Calculated properties

Ti substituting for Ru in FeSi-type RuSi (P213) (1 in 16) was studied in PBEsol (remark: doubtful), where its substitutional energy equals -0.09 eV.
Within PBEsol, Os substituting for Fe (next to 4 Fe and 4 Si) in Fe3Si (Fm-3m) (1 in 24) is found to have a substitutional energy of 0.67 eV.
Within PBEsol, P at the Se position (site 2 of 2) in LaLuCu$_{2}$O$_{2}$Se$_{2}$ (No. 99) (site fraction 1/8) is found to have a substitutional energy of 0.78 eV.
Within r2SCAN+SOC, La at the Y position in Mg$_{3}$Y$_{3}$CuZnAl (No. 174) (site fraction 1/9) (remark: doubtful: it includes the strain energy of another functional's geometry) is found to have a substitutional energy of 0.32 eV.
Within PET-OMat-S (machine-learned potential), Mo at the Hf position in Hf$_{2}$NbPd$_{9}$ (No. 123) (site fraction 1/4) is found to have a substitutional energy of 3.57 eV.
Nb at the Zn position in stannite Cu$_{2}$ZnSiTe$_{4}$ (site fraction 1/4) was studied in HSE06, where its substitutional energy equals 2.12 eV.
Bi at the S position in PdPt$_{3}$S$_{4}$ (No. 84) (site fraction 1/16) was studied in HSE06 (remark: doubtful: it includes the strain energy of another functional's geometry), where its substitutional energy equals 2.82 eV.
Within HSE06, H at the O position (site 4 of 8) in SiO$_{2}$ (No. 12) (site fraction 1/24) is found to have a substitutional energy of 6.99 eV.
Within r2SCAN, Ge at the Si position (next to 5 Si, 4 V and 1 W) in VW$_{2}$MoSi$_{8}$ (No. 123) (site fraction 1/32) is found to have a substitutional energy of 0.65 eV.
Within optPBE-vdW, a substitutional Cl dopant in hexagonal-diamond Ge (No. 194) (site fraction 1/36) (remark: doubtful: it includes the strain energy of another functional's geometry) is found to have a substitutional energy of 1.07 eV.
Within r2SCAN+SOC, Sn substituting for Al (8-fold site) in LaPt4Al3 (R-3m) (1 in 21) (remark: doubtful: it includes the strain energy of another functional's geometry) is found to have a substitutional energy of 2.53 eV.
S substituting for Cl in CaYO2Cl (C2/m) (1 in 6) was studied in r2SCAN, where its substitutional energy equals 3.13 eV.
Within HSE06, S at the Te position (next to 3 La, 1 Sc and 2 Y) in La$_{3}$Y$_{2}$ScTe$_{6}$ (No. 2) (site fraction 1/18) is found to have a substitutional energy of -1.20 eV.
Within PET-OMat-S+D3(BJ) (machine-learned potential), Ge at the Sn position in MgPbSnS$_{3}$ (No. 156) (site fraction 1/4) is found to have a substitutional energy of 0.52 eV.
Ga substituting for Ge in Ag2GeTe3 (Cc) (1 in 6) was studied in LDA (remark: doubtful: it includes the strain energy of another functional's geometry), where its substitutional energy equals -0.76 eV.
Bi at the Se position (4-fold site) in CuBSe$_{2}$ (No. 12) (site fraction 1/16) was studied in PBEsol, where its substitutional energy equals 1.65 eV.
Within PBEsol, Ge_{Al} (site 2 of 2) in InGaAl2P4 (I-4) (substitution level 1/10) is found to have a substitutional energy of 1.96 eV.
Within HSE06, Au substituting for Fe (site 2 of 2) in MnFe6Ga (P-6m2) (1 in 18) (remark: doubtful: it includes the strain energy of another functional's geometry) is found to have a substitutional energy of -1.71 eV.
Within PBEsol, Ga at the Zn position in stannite Cu$_{2}$ZnGeSe$_{4}$ (No. 121) (site fraction 1/4) is found to have a substitutional energy of 0.44 eV.
Y at the Nb position (site 3 of 3) in Nb$_{5}$Si$_{3}$ (No. 69) (site fraction 1/20) was studied in r2SCAN+SOC (remark: doubtful: it includes the strain energy of another functional's geometry), where its substitutional energy equals 0.85 eV.
Within rVV10, Ru at the Ti position in TiS$_{3}$ (No. 11) (site fraction 1/8) is found to have a substitutional energy of 3.89 eV.
Within r2SCAN, Zn at the Ca position in orthorhombic perovskite CaTiO$_{3}$ (site fraction 1/8) (remark: doubtful: it includes the strain energy of another functional's geometry) is found to have a substitutional energy of 4.39 eV.
Within r2SCAN, Na at the Ti position in ramsdellite TiO$_{2}$ (site fraction 1/8) is found to have a substitutional energy of 10.65 eV.
Within HSE06, Sn at the P position in IrPTe (No. 61) (site fraction 1/8) (remark: doubtful: it includes the strain energy of another functional's geometry) is found to have a substitutional energy of 1.95 eV.